bare (110)-oriented niobium surface, Cl atom (bonded to 3 Nb of the surface) of the adsorbed product of the step MoCl5 → MoCl4* + Cl*, θ = 0.81 nm⁻²; RPBE ΔSCF on r2SCAN+rVV10 geometries (remark: its lab check passed, but had no case like this; the product may have lower forms); core-level Cl 2p3/2 binding energy (from the Fermi level, calibrated to one measured line) 199.55 eV